First-principles data

aqueous cleavage of the Ge-Ge bond of GeH2(GeH3)-GeH3 (a cluster model of germanium) by HF with H3O⁺, 3 further explicit waters, etchant at 1 mol/L, its parts already together, an alternative to the lowest path found, dissociative path; LC-ωPBE-D3(BJ)/SMD//B3LYP-D4 (remark: this method missed its lab check; rough, as a constrained structure stands in for a saddle; ωB97M-V's barriers for Ge and SiGe are far above those from measured etch rates); Δ‡G at 25 °C (greatest increase from the reactants or any preceding local minimum): 182.5 kJ/mol